DFT results

Calculations on MnFe2Ni in #187 with PET-OMat-S (machine-learned potential) yield an elastic tensor component C44 of 91.11 GPa, a VRH Poisson's ratio of 0.194, a longitudinal acoustic velocity (polycrystalline average) of 5.627 km/s, a vt (polycrystal) of 3.467 km/s and a Debye temperature ΘD from the average sound velocity of 519.9 K.